DFT results

Within r2SCAN on HSE06 geometries, Y(Ti)–Y(Ti) in anatase TiO2 in I41/amd, No. 141 (charge -1, spin 1/2, about C1 symmetry, nucleus: Ti with 6 O at 1.80 to 2.25 Å, 2.25 Å from the atom with the most spin) is found to have a ⁴⁷Ti QCC of -35.0 MHz and a site spin magnetisation (Voronoi-cell integration) of -0.011 electrons. Within DD-PBE0 on HSE06 geometries, W(Ti) in tetragonal SrTiO3 (charge +1, spin 1/2, about C1 symmetry, nucleus: Ti with 6 O at 1.88 to 2.02 Å, 3.92 Å from the atom with the most spin) (remark: not checked against measurements; some of the distortion may be the host's own) is found to have a ⁴⁷Ti QCC of -2.83 MHz.